Computed values

crystal & symmetry & system & method & result \\
\hline
orthorhombic BaSi2 & Pnma & (001) surface, ending in Ba over 2 Si & DFT-r2SCAN & Ba surface-atom displacement along the outward normal, referenced to the slab center -0.19 Å \\
copper cadmium vanadium oxide CuCdVO$_4$ & Cmcm & (010) slab, top layer 2 O, then Cu & DFT-r2SCAN & O surface-atom displacement along the outward normal, referenced to the slab center 0.01 Å \\
Ba$_3$Sb$_2$O & Pbam & (010) slab, top layer Ba, then O & r2SCAN+rVV10 & Ba surface-atom displacement along the outward normal, referenced to the slab center -0.11 Å \\
MoSi$_2$O$_6$ & C2/c & (11-1) slab, top layer O, then Si & r2SCAN+U & O surface-atom displacement along the outward normal, referenced to the slab center -0.18 Å \\
Cd$_2$GeP$_4$ & Pnma & (101) slab, top layer 2 Cd, then P & DFT-r2SCAN & Cd surface-atom displacement along the outward normal, referenced to the slab center -0.97 Å \\
Y2Mn2B2C & C2/m & (20-1) surface, ending in B over Mn & DFT-r2SCAN & B surface-atom displacement along the outward normal, referenced to the slab center -0.28 Å \\
C$_{12}$H$_{12}$BN$_8$Tl & P-1 & (001) slab, top layer H (out of NH), then half a layer of C$_2$H$_2$, C, H, N (out of NH) and Tl & r2SCAN+rVV10 & H surface-atom displacement along the outward normal, referenced to the slab center -0.05 Å \\
yttrium copper sulfide YCuS$_2$ & Pnma & (100) slab, top layer CuS, then Y & DFT-r2SCAN & Cu surface-atom displacement along the outward normal, referenced to the slab center -0.94 Å; S surface-atom displacement along the outward normal, referenced to the slab center 0.22 Å \\